Computed values

According to r²SCAN+rVV10, C8H18BrNO2SZn [P-1] has a m*_DOS (electrons) of 4.4 m_0, a conduction-band effective DOS at room temperature of 2.3e+20 cm^-3, an energy separation to the next conduction band of 0.01 eV, a hole eff. mass of 10 m_0, a hole density-of-states effective mass of 6.5 m_0 and an effective valence band density of states (300 K) of 4.1e+20 cm^-3. According to r2SCAN, IrTl2K2O6 [C2/m] has a logarithmic derivative of the magnetic moment with respect to volume of 0.26 and a B of 60.0 GPa. According to r2SCAN, LaZrIr [P4/nmm] has a calculated band gap Eg of 0.0 eV. At the r2SCAN level, Rh3YGe2 [P6/mmm] shows an Y-4d N(EF) per eV per Y atom of 0.33, a Rh-4d N(EF) per eV per Rh atom of 0.22, a Ge-4s N(EF) per eV per Ge atom of 0.027 and a Ge-4p N(EF) per eV per Ge atom of 0.18.